Simulation summary

Task: estimate the transition-state theory on rev-vdW-DF2//r²SCAN+rVV10 result for bis(N,N'-diisopropylacetamidinato)cobalt adsorbed on a full inhibitor layer of (dimethylamino)trimethylsilane (bound by SiMe3(NMe2) + H* → SiC3H9* + C2H7N; 2.8 per nm²) on OH-terminated amorphous SiO2 (4.1 OH nm⁻²) (1.45 nm² cell) (remark: not checked against measurements; one patch of a glass that a learned potential made; the slab has a lower form; with estimated vibrations).
Answer: decadic logarithm of the molecular desorption rate constant in s⁻¹ at 150 °C 12.6